WMoO4 (P-3m1) by PBE+D3(BJ) → elastic constant C13 9.31 GPa, elastic constant C33 56.90 GPa, elastic constant C44 10.00 GPa, Voigt-Reuss-Hill Poisson ratio ν_VRH 0.268
Mo3Ag (P2/m) by DFT-LDA → mean density of states in a window of roughly ±0.2 eV centred on EF 0.727 states/eV per atom
Pt5NiGe3Si (Amm2), -2% [100] uniaxial strain by MACE-MPA-0 (machine-learned potential) → mean atomic volume 15.6 Å^3/atom
CoCuAl5 (Cm) by r2SCAN meta-GGA → ⟨d⟩ from the Co site to its 11 NNs 2.548 Å
CoGaAl (F-43m) by DFT (PBE) → E_f -0.18 eV per atom
GaAl4P3As2 (Imm2), +2% biaxial strain in the (001) plane by DFT (PBE) → computed band-gap energy 1.37 eV
Ge2CO6 (C222) by DFT (PBE) (remark: doubtful) → directionally averaged hole effective mass (harmonic mean) 3.323 mₑ
Zn2STe (P3m1) by HSE06@PBE → computed band-gap energy 1.21 eV; vs experimental value: ZnS0.5Te0.5 (alloy): band gap = 2.36 eV